Simulation summary

Compound, Case, Theory, Remark, Basal-plane static dielectric constant at fixed strain, Clamped static relative permittivity along the c axis
wurtzite Al₀.₆₇Sc₀.₃₃N:Zn (18.8% of cation sites) with compensating N vacancies (6.25% of N sites), "relaxed lattice parameters and positions (zero stress), one Al₂₃Sc₁₆Zn₉N₄₅ SQS, no configurational averaging", DFT (LDA), -, 10.06, 15.51
Mg/Ta co-substituted wurtzite AlN with cation-site fractions of 16.7% Mg and 8.33% Ta, "(0001) growth plane, +3% biaxial strain, disorder represented by a single quasi-random Al₃₆Mg₈Ta₄N₄₈ supercell", DFT (LDA), not checked against measurements, 9.38, 12.55